Computed values

Crystal & Symmetry & Case & Functional & Remark & S (300 K, doping 1e+18 cm⁻³) [μV/K] & S (300 K, doping 1e+19 cm⁻³) [μV/K] & S (300 K, doping 1e+20 cm⁻³) [μV/K] & S (300 K, doping 1e+21 cm⁻³) [μV/K] \\
\hline
B20 CoSi & - & hole transport & r²SCAN + spin-orbit coupling & The undoped crystal's own electrons and holes change the coefficient by 10 μV/K or more up to 10²¹ per cm³ at 300 K, up to 10²¹ at 600 K and up to 10²¹ at 900 K, and the second set's often at heavier doping and lower temperature too. Those values, of which some even have their sign reversed, hang on the overlap, and on giving electrons and holes the same relaxation time. HSE06 gives these bands no gap & 10 & 11 & 21 & 73 \\
hexagonal PbNb3S6 & P63/mcm, hexagonal & hole transport & HSE06 + spin-orbit coupling & - & 12 & 12 & 11 & 9 \\
Mg3Ta6O11 & P-3m1 & holes & r²SCAN + spin-orbit coupling & The undoped crystal's own electrons and holes change the coefficient by 10 μV/K or more up to 10¹⁹ per cm³ at 600 K and up to 10²⁰ at 900 K, and the second set's often at heavier doping and lower temperature too. Those values, of which some even have their sign reversed, hang on the gap, and on giving electrons and holes the same relaxation time. r2SCAN usually makes a gap too narrow. HSE06 gives these bands a gap of 1.17 eV & 552 & 355 & 173 & 55 \\
hexagonal YScO3 & P63cm, hexagonal & free carriers (electrons) & HSE06 + spin-orbit coupling & - & -635 & -437 & -239 & -62 \\
orthorhombic PbVO3Cl & Pnma, orthorhombic & free carriers (electrons) & r²SCAN + spin-orbit coupling & - & -689 & -490 & -292 & -97 \\
LaMoO5 & P21/c & holes & r²SCAN + spin-orbit coupling & The holes are so heavy that they may hop rather than move in bands, which the calculation assumes & 781 & 582 & 383 & 176 \\
trigonal Rb2PdC2 & P-3m1, trigonal & free carriers (electrons) & r²SCAN + spin-orbit coupling & - & -514 & -318 & -140 & -39 \\
Ag2GeSeS2 & Cmc21 & holes & HSE06 + spin-orbit coupling & - & 551 & 355 & 180 & 69 \\
NaScGe2O6 & C2/c & holes & HSE06 + spin-orbit coupling & - & 671 & 473 & 282 & 128 \\
orthorhombic Ca2LaTaN4 & Pmn21, orthorhombic & free carriers (electrons) & r²SCAN + spin-orbit coupling & - & -522 & -325 & -144 & -44 \\
monoclinic SrMg3Si2 & C2/m, monoclinic & hole transport & HSE06 + spin-orbit coupling & - & 12 & 12 & 11 & 5 \\
TmAgTe2 & P-421m & electrons & HSE06 & - & -509 & -316 & -142 & -48 \\
hexagonal YF3 & P63/m, hexagonal & hole transport & r²SCAN + spin-orbit coupling & - & 712 & 513 & 316 & 127 \\
orthorhombic CaRhIn4 & Pmma, orthorhombic & free carriers (electrons) & HSE06 + spin-orbit coupling & - & 1 & 1 & 1 & 2 \\
trigonal Zn3In2S6 & P3m1, trigonal & hole transport & r²SCAN + spin-orbit coupling & The undoped crystal's own electrons and holes change the coefficient by 10 μV/K or more up to 10¹⁹ per cm³ at 600 K and up to 10¹⁹ at 900 K, and the second set's often at heavier doping and lower temperature too. Those values, of which some even have their sign reversed, hang on the gap, and on giving electrons and holes the same relaxation time. r2SCAN usually makes a gap too narrow. HSE06 gives these bands a gap of 0.74 eV & 528 & 335 & 148 & 11 \\
orthorhombic GeSe2 & Fdd2, orthorhombic & hole transport & r²SCAN + spin-orbit coupling & The holes are so heavy that they may hop rather than move in bands, which the calculation assumes & 725 & 527 & 330 & 144 \\